Task: estimate the r²SCAN result for Nb2Cr4C3 (Pmma).
Answer: V/N 11.8 A^3/atom

Q: What does r2SCAN+rVV10 give for RuPoBr₆ (Fdd2, No. 43)?
A: The V/N is 31.1 A^3/atom.

Task: estimate the r²SCAN result for Ba₃SrTi₂Re₂O₁₂ (Pn3̄m, No. 224).
Answer: V/N 12.8 A^3/atom

Q: What does r2SCAN+U give for the calcium lutetium vanadium oxide CaLuV₂O₆ (P2₁, No. 4)?
A: The V/N is 10.9 A^3/atom.